Simulation summary

When WV$_{2}$O$_{6}$ (C2, no. 5) (no spin) is calculated with DFT-HSE06 (remark: doubtful: it includes the strain energy of another functional's geometry), the energy difference E − E$_{FM}$ (reference initialized as FM) is 1211 meV per V atom.

When VSeS (Pm) (no spin) is calculated with r2SCAN+D3(BJ) (remark: doubtful: it includes the strain energy of another functional's geometry), the energy difference E − E$_{FM}$ (reference initialized as FM) is 94.97 meV per V atom.

When InZnVF$_{6}$ (P312, no. 149) (no spin) is calculated with DFT-r2SCAN, the energy difference E − E$_{FM}$ (reference initialized as FM) is 1549 meV per V atom.

When V$_{3}$Zn (Pm-3m, no. 221) (spins alternating (111) planes) is calculated with DFT (LDA) (remark: doubtful: it includes the strain energy of another functional's geometry), the energy difference E − E$_{FM}$ (reference initialized as FM) is -0.11 meV per V atom.

We ran DFT (LDA) on V$_{3}$S$_{2}$Te$_{4}$ (P3m1, no. 156) (spins alternating (11-20) planes) (remark: doubtful: it includes the strain energy of another functional's geometry) and found that its energy difference E − E$_{FM}$ (reference initialized as FM) is 3.91 meV per V atom.

When W$_{3}$VS$_{7}$Te (P3m1, no. 156) (no spin) is calculated with DFT-PBEsol (remark: doubtful: it includes the strain energy of another functional's geometry), the energy difference E − E$_{FM}$ (reference initialized as FM) is 38.07 meV per V atom.

When trigonal V2Pt2Se5Te3 (P3m1, #156) (antiferromagnetic order between adjacent (0001) planes) is calculated with mBEEF (remark: doubtful: it includes the strain energy of another functional's geometry), the energy difference E − E$_{FM}$ (reference initialized as FM) is -2.84 meV per V atom.

When PbVS3 (Cmc21) (no spin) is calculated with DFT (LDA) (remark: doubtful: it includes the strain energy of another functional's geometry), the energy difference E − E$_{FM}$ (reference initialized as FM) is -50.12 meV per V atom.

We ran mBEEF on VPt$_{2}$S$_{6}$ (R-3, no. 148) (spins alternating (10-11) planes) (remark: doubtful: it includes the strain energy of another functional's geometry) and found that its energy difference E − E$_{FM}$ (reference initialized as FM) is -132.6 meV per V atom.

When NbV2Se4Te2 (P3m1) (no spin) is calculated with DFT (LDA) (remark: doubtful: it includes the strain energy of another functional's geometry), the energy difference E − E$_{FM}$ (reference initialized as FM) is -2.72 meV per V atom.

When HfZrVS$_{6}$ (Cm, no. 8) (no spin) is calculated with DFT (LDA) (remark: doubtful: it includes the strain energy of another functional's geometry), the energy difference E − E$_{FM}$ (reference initialized as FM) is -29.90 meV per V atom.

When MgVN$_{2}$ (R-3m, no. 166) (spins alternating (0001) planes) is calculated with HISS (remark: doubtful: it includes the strain energy of another functional's geometry), the energy difference E − E$_{FM}$ (reference initialized as FM) is -0.93 meV per V atom.